Computed values

Within HSE06 ΔSCF on r2SCAN+rVV10 geometries, a Sn atom (in C4H13N2OSn; bonded to O and 2 N, and to 3 O of the surface) of the adsorbed product of the step O-Sn(NMe2)3* + H2O → O-Sn(NMe2)2(OH)* + HNMe2 (earlier: Sn(NMe2)4 binds at O-H and loses NMe2 as HNMe2) on am-InGaZnO4 with a surface OH concentration of 6.9 per nm² (adsorption density 0.86 nm⁻²) (remark: its lab check passed, but had no case like this; one small patch, and a learned potential made the glass; the surface is metastable, as it has a lower form; its calibration, in a metal, may not carry over; the product may have lower forms) is found to have a core-level Sn 3d5/2 binding energy (from the vacuum level of the adsorbate-free surface, calibrated to one measured line) of 490.90 eV.